At the PBE0 level, chalcopyrite copper aluminum diselenide shows a computed minimum vertical gap between the valence and conduction bands of 2.93 eV. In the lab, CuAlSe2 (I-42d) shows a band gap of 2.71 eV (chalcopyrite).
At the r2SCAN0 level, 2H-molybdenum diselenide (P6₃/mmc, No. 194) shows a static dielectric constant of 11.6. Measurements on MoSe2 (P63/mmc) find a static permittivity of 17.8 (2H, in the basal plane, infrared reflectivity).